| Formula | System | Functional | Remark | E_seg, 9th → 1st (outermost) layer (negative if favorable) [eV] | E_seg(9→2), negative = favourable [eV] | Segregation energy from the ninth to the third atomic layer (between the dimer rows), negative if favourable [eV] | E_seg(9→3), site below a dimer row, negative = favourable [eV] | E_seg(9→4), inter-row site, negative = favourable [eV] | E(layer 4, under a dimer row) − E(layer 9) [eV] |
|---|---|---|---|---|---|---|---|---|---|
| Ge(001)-(2×1):Cl | neutral Si atom on Ge's site, in-plane supercell area 1.28 nm² | HSE06-D3(BJ)//r2SCAN+rVV10 | r2SCAN+rVV10 missed its lab check | -0.34 | 0.02 | 0.03 | -0.03 | 0.04 | -0.04 |